crystal, symmetry, method, result
Cu2 Sc1 Zn5, No. 71, r2SCAN meta-GGA, Cu–Zn nearest-neighbor distance 2.44 Å; Sc–Cu nearest-neighbor distance 2.82 Å
Bi1 Ge1 Mn1 O5, No. 15, r²SCAN+U, Ge–O nearest-neighbor distance 1.75 Å; Mn–O nearest-neighbor distance 1.90 Å; Bi–O nearest-neighbor distance 2.16 Å
Ba2 Mg1 Sr5, No. 55, r2SCAN meta-GGA, Sr–Mg nearest-neighbor distance 3.72 Å; Ba–Mg nearest-neighbor distance 3.77 Å; first-neighbor distance r(Sr–Sr) 4.22 Å
Be1 Br20 Cs8 Zr6, No. 225, r²SCAN+rVV10, Be–Zr nearest-neighbor distance 2.39 Å; Zr–Br nearest-neighbor distance 2.75 Å; Cs–Br nearest-neighbor distance 3.28 Å
H13 N3 O8 S2, No. 5, r²SCAN+rVV10, N–H nearest-neighbor distance 1.02 Å; H–O nearest-neighbor distance 1.04 Å; S–O nearest-neighbor distance 1.45 Å
As1 Se3 Y4, No. 65, r2SCAN meta-GGA, Y–As nearest-neighbor distance 2.81 Å; Y–Se nearest-neighbor distance 2.89 Å
Na6(PF6)F6, P-1, r2SCAN meta-GGA, P–F nearest-neighbor distance 1.61 Å; first-neighbor distance r(F–F) 2.09 Å; Na–F nearest-neighbor distance 2.15 Å
Hf1 Mn4 Ni15, No. 123, r2SCAN meta-GGA, Mn–Ni nearest-neighbor distance 2.50 Å; first-neighbor distance r(Ni–Ni) 2.50 Å; Hf–Ni nearest-neighbor distance 2.54 Å
Cu1 Ge1 Zr1, No. 62, r2SCAN meta-GGA, Cu–Ge nearest-neighbor distance 2.41 Å; Zr–Ge nearest-neighbor distance 2.81 Å
NaNiInCl6, P-31c, r²SCAN+U, Ni–Cl nearest-neighbor distance 2.42 Å; In–Cl nearest-neighbor distance 2.53 Å; Na–Cl nearest-neighbor distance 2.83 Å
Ag5 Au1, No. 123, r2SCAN meta-GGA, first-neighbor distance r(Ag–Ag) 2.90 Å; first-neighbor distance r(Au–Au) 2.90 Å
La2Mg4AgAu, Amm2, r2SCAN meta-GGA, Mg–Au nearest-neighbor distance 2.79 Å; Mg–Ag nearest-neighbor distance 2.83 Å; La–Ag nearest-neighbor distance 3.04 Å; La–Au nearest-neighbor distance 3.06 Å
Co3 Mn1 Se4, No. 215, r2SCAN meta-GGA, Co–Se nearest-neighbor distance 2.43 Å; Mn–Se nearest-neighbor distance 2.46 Å
C15H14BrN3O4, No. 4, r²SCAN+rVV10, H–N nearest-neighbor distance 1.04 Å; C–H nearest-neighbor distance 1.08 Å; C–O nearest-neighbor distance 1.21 Å; O–N nearest-neighbor distance 1.22 Å; C–N nearest-neighbor distance 1.35 Å; first-neighbor distance r(C–C) 1.37 Å
Ba3 Ge4 Ni4, No. 71, r2SCAN meta-GGA, Ni–Ge nearest-neighbor distance 2.39 Å; Ba–Ni nearest-neighbor distance 3.22 Å; Ba–Ge nearest-neighbor distance 3.29 Å
Ge1 Li1 S7 Y3, No. 173, r2SCAN meta-GGA, Ge–S nearest-neighbor distance 2.20 Å; Li–S nearest-neighbor distance 2.51 Å; Y–S nearest-neighbor distance 2.71 Å
Bi2 F7 Fr1, No. 65, r2SCAN meta-GGA, Bi–F nearest-neighbor distance 2.29 Å; Fr–F nearest-neighbor distance 3.20 Å
C13H19Cl2NO, No. 2, r²SCAN+rVV10, H–N nearest-neighbor distance 1.04 Å; C–H nearest-neighbor distance 1.08 Å; C–O nearest-neighbor distance 1.22 Å; first-neighbor distance r(C–C) 1.38 Å; C–Cl nearest-neighbor distance 1.73 Å; H–Cl nearest-neighbor distance 2.05 Å
In1 Ni2 Tm2, No. 65, r2SCAN meta-GGA, first-neighbor distance r(Ni–Ni) 2.40 Å; Tm–Ni nearest-neighbor distance 2.76 Å; Ni–In nearest-neighbor distance 2.79 Å
Gd2 O7 Zr2, No. 14, r2SCAN meta-GGA, Zr–O nearest-neighbor distance 1.99 Å; Gd–O nearest-neighbor distance 2.27 Å
La1 Rh1 Te1, No. 194, r2SCAN meta-GGA, Rh–Te nearest-neighbor distance 2.61 Å; La–Rh nearest-neighbor distance 3.34 Å
Al1 Cu1 Sr1 Zn1, No. 160, r2SCAN meta-GGA, Cu–Al nearest-neighbor distance 2.50 Å; Zn–Al nearest-neighbor distance 2.56 Å; Sr–Cu nearest-neighbor distance 3.09 Å
Na1 O6 Ra3 Ru1, No. 167, r2SCAN meta-GGA, Ru–O nearest-neighbor distance 1.99 Å; Na–O nearest-neighbor distance 2.44 Å; Ra–O nearest-neighbor distance 2.79 Å
LaCo4Al, Cmmm, r2SCAN meta-GGA, first-neighbor distance r(Co–Co) 2.42 Å; Co–Al nearest-neighbor distance 2.63 Å; La–Co nearest-neighbor distance 2.83 Å